Calculated properties

We ran r2SCAN+D3(BJ) on ordered MgSi0.5Ge0.5Se3 (R3) and found that its ΔE_f is -0.67 eV per atom.
When YCuSe2 (P2/m) is calculated with r2SCAN+D3(BJ), the CBM effective mass is 0.35 m0.
When Na2HgSe2 (I4/mmm) is calculated with PET-OMat-S (machine-learned potential), the cell volume per atom is 30.6 Å^3/atom.
When SrO4 (C2/c) is calculated with PBEsol (remark: without LO-TO splitting), the highest optical phonon frequency at Γ is 1210 1/cm.
We ran TASK on Fe2BiSbO8 (Immm) (ε = +2.4% along [100], all other strain components zero) and found that its magnetic moment per atom is 0.00 μB per atom.
When Al2STe2 (Imm2) is calculated with PBEsol, the ΔE_f is -0.57 eV per atom.
We ran PBEsol on Ga6N5P (P31m) (remark: without LO-TO splitting) and found that its highest optical phonon frequency at Γ is 645 1/cm.
We ran PBEsol on SbSO (I4/mmm) (-1% axial strain in the [110] direction) and found that its cell volume per atom is 17.0 Å^3/atom.
When ordered Zn0.4Cd0.6Se0.2S0.8 (Cm) is calculated with PBEsol, the ΔE_f is -0.68 eV per atom.
When GaAl4N2P3 (I-4m2) is calculated with PBEsol, the elastic stiffness c44 is 76.34 GPa, the ν_H is 0.281, the theoretical Vickers hardness (H_v, empirical model) is 8.854 GPa, the speed of sound (longitudinal, polycrystalline) is 7.804 km s⁻¹, the aggregate shear-wave velocity V_S is 4.307 km s⁻¹ and the Debye temperature from elastic constants is 570.8 K.
When LaPdInGa2 (I-4m2) is calculated with PBEsol (remark: without LO-TO splitting), the highest optical phonon frequency at Γ is 234 1/cm.
We ran rVV10 on BeHg3S4 (I-42m) (remark: doubtful: the gap is so narrow that the bands may be inverted) and found that its CBM effective mass is 0.04 m0.